Calculations on chalcopyrite zinc germanium diarsenide with hybrid DFT (HSE06) (remark: doubtful: it includes the strain energy of another functional's geometry) yield a formation energy per atom of -0.24 eV per atom. Experiment gives it a formation enthalpy of -73.2 kJ/mol.

Calculations on Zr2TiS4Se2 (space group Cm, #8) with PET-MAD-S 1.6+D3(BJ) (machine-learned potential) yield a formation energy per atom of -1.68 eV per atom.

Calculations on LaZnSn2 (space group P21/m, #11) with SOGGA (remark: doubtful: it includes the strain energy of another functional's geometry) yield a formation energy per atom of -0.52 eV per atom.

Calculations on ordered Mg3Si0.5Ge1.5 (space group Cm, #8) with WC (remark: doubtful: it includes the strain energy of another functional's geometry) yield a formation energy per atom of -0.16 eV per atom.

With DFT-LDA, we obtain for ordered Cd0.8Mg0.2S0.2Te0.8 (space group Cm, #8) (remark: doubtful: it includes the strain energy of another functional's geometry) a formation energy per atom of -0.50 eV per atom.

Calculations on Mg6STeSe4 (space group C2/m, #12) with optPBE-vdW (remark: doubtful: it includes the strain energy of another functional's geometry) yield a formation energy per atom of -1.27 eV per atom.

Calculations on ordered Zr0.5Ti0.5S (space group Pmma, #51) with DFT (PBEsol) yield a formation energy per atom of -1.64 eV per atom.

Calculations on Mn2Co3PtNi2 (space group Pmm2, #25) with DFT (r2SCAN) yield a formation energy per atom of -0.17 eV per atom.